When Pt2YZn9 in I4_1/amd, #141 is calculated with DFT (r2SCAN), the main component Vzz of the EFG tensor at Pt is 10.3 ×10²¹ V/m² and the (Vxx − Vyy)/Vzz at the Pt site is 0.66. We ran r2SCAN+rVV10 on As4CdIn4Se in R3m, #160 and found that its vibrational contribution to the free energy at 200 K is -5 meV per atom. When the point defect v_S in PSScSe3 in P-1, #2 is calculated with r2SCAN+rVV10 with HSE06 band edges (remark: further charges may be stable), the zero-phonon line for electron capture in charge state +1 is 1.60 eV, the relaxation energy for electron capture in charge state +1 is 0.53 eV, the average phonon energy for electron capture in charge state +1 is 32 meV, the lower limit of the Huang-Rhys parameter for electron capture at q = +1 is 16.8, the classical activation energy for non-radiative electron capture by a centre of charge +1 is 0.53 eV and the PL band maximum ħω_max for radiative capture of a CBM electron in charge state +1 is 1.06 eV. When Pnnm Bi2O2S(110) on Fm-3m BaF2(111) is calculated with r2SCAN+rVV10 with HSE06 band edges (remark: this method missed its lab check), the ΔEc (Bi2O2S relative to BaF2) is -3.52 eV. When the point defect N_O in Rh2O3(II)-type In2O3 (Wyckoff position 8d at (0.15, 0.39, 0.4)) is calculated with r2SCAN with HSE06 band edges, the ZPL (h⁺ capture at q = -1) is 2.11 eV, the structural relaxation energy after a defect of charge -1 captures a hole is 0.79 eV, the mean phonon energy of the q → q + 1 hole-capture transition with q = -1 is 44 meV, the lower bound on the electron–phonon coupling strength (Huang–Rhys S) for hole capture at defect charge -1 is 18.0, the classical barrier ΔEb for non-radiative hole capture in the -1 charge state is 0.55 eV and the emission peak energy for radiative hole capture in charge state -1 is 1.32 eV. We ran r2SCAN with HSE06 band edges on the point defect v_O in Ba2GaNbO6 in Fm-3m, #225 and found that its double acceptor level (1-/2-) below Ec is 0.25 eV. We ran r2SCAN with spin–orbit coupling on Fe2VZn in P4/mmm, #123 and found that its orbital contribution to the Fe magnetic moment with spins oriented along the c axis is 0.055 Bohr magnetons and its Fe orbital moment for magnetization along the a axis is 0.069 Bohr magnetons. We ran hybrid DFT (HSE06) on a nearest-neighbor v_O–Ti_Zr pair in baddeleyite (O2Zr) and found that its triple donor level (3+/2+) above Ev is 0.27 eV. We ran r2SCAN+rVV10 shifted to the HSE06 gap on PbSe in P6_3/mmc, #194 and found that its absorption coefficient at 589 nm from direct transitions is 8.7 per μm. We ran hybrid DFT (HSE06) on interstitial H in BeZnGe2As4 in I-4 and found that its transition level (1+/1-) above Ev is 0.88 eV and its transition level (1+/1-) below Ec is 0.42 eV. When FeMoO7V in P-1, #2 (evaluated at temperature T = 300 K) is calculated with r2SCAN+U, the Λ_median of heat-carrying phonons is 3.2 nm and the thermal-conductivity-weighted median phonon lifetime is 1.7 ps. We ran GW (G0W0 from r2SCAN) on Cu3Mg2O6Sb in R-3c, #167 and found that its computed bandgap is 2.6 eV.